First-principles data

We ran rev-vdW-DF2 on ordered W$_{0.75}$Mo$_{0.25}$Se$_{1.5}$Te$_{0.5}$ (Pmm2, No. 25) and found that its electron band mass is 0.65 m0.

When C$_{7}$H$_{3}$IN$_{4}$ (P2$_{1}$, No. 4) (external pressure of 4.5 GPa) is calculated with GLLB-SC, the calculated min. direct gap is 3.069 eV.

We ran LDA on Ti2NiAl3 (R-3m) (on the lattice of Hf2NiAl3) and found that its magnetization M is 0.00 μB/atom.

When CaLa$_{2}$O$_{4}$ (calcium lanthanum oxide) (Fd$\bar{3}$m, No. 227) (using the CaY$_{2}$O$_{4}$ cell parameters) is calculated with CAM-B3LYP, the ν$_{H}$ is 0.450, the v$_{L}$ (polycrystal) is 6.113 km s⁻¹, the transverse acoustic velocity v$_{T}$ in polycrystalline form is 1.836 km s⁻¹ and the Debye temperature (elastic) is 247.9 K.

When ScTaMn4 (P4/mmm) is calculated with PET-OMat-S (machine-learned potential), the elastic stiffness constant C$_{44}$ is 82.69 GPa, the ν$_{H}$ is 0.214, the v$_{L}$ (polycrystal) is 4.707 km s⁻¹, the transverse acoustic velocity v$_{T}$ in polycrystalline form is 2.840 km s⁻¹ and the Debye temperature (elastic) is 385.6 K.

When Ta$_{2}$Co$_{2}$Ag intermetallic (P4/mbm, No. 127) is calculated with r²SCAN, the elastic stiffness constant C$_{33}$ is 358.1 GPa, the elastic stiffness constant C$_{44}$ is 89.15 GPa, the ν$_{H}$ is 0.320, the v$_{L}$ (polycrystal) is 4.904 km s⁻¹, the transverse acoustic velocity v$_{T}$ in polycrystalline form is 2.521 km s⁻¹ and the Debye temperature (elastic) is 344.1 K.

When tantalum monophosphide (P6$_{3}$mc, No. 186) is calculated with PET-OMat-S (machine-learned potential) (remark: doubtful: it relaxed to a cell whose proportions differ from the given one's by over 8%), the atomic volume is 19.1 Å³ per atom.

When Cd$_{2}$HgO$_{3}$ (cadmium mercury oxide) (C2/m, No. 12) (using the Mg$_{2}$HgO$_{3}$ cell parameters) is calculated with HSE, the calculated bandgap energy is 0.00 eV.

When Ta$_{6}$NiPt intermetallic (Pm$\bar{3}$, No. 200) is calculated with r²SCAN, the ρ is 16.60 g cm⁻³, the mean nearest-neighbor separation is 2.625 Å, the lattice constant a is 5.117 Å and the mean distance between the tantalum site and the 14 closest atoms is 2.973 Å.

When UPdCu$_{4}$ intermetallic (F$\bar{4}$3m, No. 216) is calculated with mBEEF, the atomic volume is 13.9 Å³ per atom.

We ran GGA-PBEsol on In$_{7}$Te (indium telluride) (Fm$\bar{3}$m, No. 225) (+1.5% uniaxial deformation along [110]) (remark: doubtful: the k-mesh, or the interpolation on it, may be too coarse) and found that its D(E) averaged from about 0.2 eV below to about 0.2 eV above E$_{F}$ is 0.386 states/eV per atom, its strain energy is 0.578 meV per atom and its uniaxial stress σ (positive in tension) is 0.511 GPa.

When PbCdSe$_{2}$ (lead cadmium selenide) (P3m1, No. 156) is calculated with LDA, the calculated min. direct gap is 1.505 eV.